Simulation summary

Compound  Symmetry  System  Theory  Result
(101) tetragonal Al4ErMo2 surface  No. 139  -  r²SCAN  work function φ 3.3 eV
orthorhombic O5SrV2  No. 59  -  HSE06  calculated band gap Eg 3.3 eV
Sr24Hf6O35S  P1  -  HSE06  calculated fundamental gap including spin–orbit effects 4.80 eV
triclinic O16SnTi5Zn4  No. 1  treated as non-magnetic  r2SCANh  calculated band gap Eg 3.9 eV
cubic copper tantalum telluride  No. 215  -  the study of doping limits (r2SCAN+rVV10, against HSE06's band edges)  depth of the n-type pinning level below the bottom of the conduction band 0.24 eV; EF − EV at the p-type doping limit -0.29 eV; min(n-type doping limit below CBM, p-type doping limit above VBM) -0.29 eV
hexagonal In3Rh2Sc3  No. 189  -  r2SCAN+rVV10  formation energy per atom -0.8 eV per atom
tetragonal Cd4Mg7PbS16Zn4  No. 82  -  r2SCANh  V/N 23 Å³/atom
Bi7GaSb8O32  C2  -  G0W0 with spin-orbit coupling  calculated band gap Eg 4.3 eV